The reaction Hf* + F* + SiCl4(g) → HfCl* + SiFCl3(g) at a top Hf atom (originally bonded to 6 F; already out on the surface, 6.3 Å from its lattice site) on fluorinated m-HfO<sub>2</sub>(-111) with 18.3 F/nm² (1.31 nm² cell of a rebuilt version of the surface) was studied in ωB97M-V//r2SCAN+rVV10 (remark: not checked against measurements; the surface has many rebuilt forms, and lower ones may exist; the surface is metastable, as it has a lower form), where its reaction energy of the ligand's uptake equals -0.32 eV.
The reaction YI* + F* + SiI4(g) → YI2* + SiFI3(g) at a top Y atom (originally bonded to 8 F) on YF<sub>3</sub> (010) (1.66 nm² slab cell) was studied in ωB97M-V//r2SCAN+rVV10 (remark: not checked against measurements), where its reaction energy of the ligand's uptake equals -0.45 eV.
Within HSE06-D3(BJ)//r2SCAN+rVV10, the reaction Ga* + F* + HCOOH(g) → Ga(HCOO)* + HF(g) at a top Ga atom (originally bonded to 6 F) on sixfold-coordinated site on GaF<sub>3</sub>(01-12) (2.01 nm² slab cell) (remark: not checked against measurements; a state may be metastable) is found to have a reaction energy of the ligand's uptake of -1.05 eV.
Within RPBE//r2SCAN+rVV10, the reaction YCl3(THF)* + THF(g) → YCl3(THF)2* at a top Y atom (originally bonded to 5 O) on clean bixbyite Y<sub>2</sub>O<sub>3</sub>(111) (1.94 nm² slab cell) (remark: not checked against measurements; a state may be metastable) is found to have a reaction energy of the ligand's uptake of 0.55 eV.
Within r2SCAN+rVV10, the reaction In(dmae)* + F* + Hdmae(g) → In(dmae)2* + HF(g) (dmae = 2-dimethylaminoethoxide) at a top In atom (originally bonded to 6 F) on InF<sub>3</sub> (01-12) (1.17 nm² slab cell) (remark: not checked against measurements) is found to have a reaction energy of the ligand's uptake of -0.50 eV.
Within RPBE//r2SCAN+rVV10, the reaction Al* + F* + CF3COOH(g) → Al(CF3COO)* + HF(g) at a top Al atom (originally bonded to 5 F) on α-AlF<sub>3</sub>(01-12) at its fivefold-coordinated site (1.92 nm² slab cell) (remark: not checked against measurements) is found to have a reaction energy of the ligand's uptake of -0.36 eV.
The reaction Pb* + F* + HBr(g) → PbBr* + HF(g) at a top Pb atom (originally bonded to 7 F) on β-phase PbF<sub>2</sub>(111) (1.35 nm² slab cell) was studied in r2SCAN+rVV10 (remark: not checked against measurements; may include a rearrangement of the surface), where its reaction energy of the ligand's uptake equals -0.65 eV.
Within r2SCAN+rVV10, the reaction Hf* + F* + CH4(g) → Hf(CH3)* + HF(g) at a top Hf atom (originally bonded to 6 F) on HfF<sub>4</sub> (-111) (1.78 nm² slab cell) (remark: not checked against measurements) is found to have a reaction energy of the ligand's uptake of 2.43 eV.